First-principles data

Calculations on a surface Ru atom (bonded to H, 6 Al and 4 Ru; level with the adsorbate-free surface's top heavy atom) beside intact adsorbed HfCp(NMe2)3 on bare RuAl (110) substrate (at a coverage of 1.00/nm²) with PBEsol ΔSCF on r2SCAN+rVV10 geometries (remark: its lab check passed, but had no case like this; partly dissociated, with a bond stretched by over 18%; at best metastable, as a reacted form is lower) yield a ΔBE(Ru 3d5/2) vs. the substrate peak of -0.13 eV.